| formula | space group | theory | result |
|---|---|---|---|
| Nb₃CoC | No. 63 | r2SCAN | theoretical electronic band gap 0.00 eV |
| CuS₂ | No. 166 | r2SCAN | mean Bader basin volume V_Bader of Cu 11.1 Å^3; mean Bader basin volume V_Bader of S 20.2 Å^3 |